Computed values

* Si: the Si(001) surface with 1 Sb, 1 Si and 3 H added, structure 8f0b01: PBEsol relative energy (starting structure = 0) -1.95 eV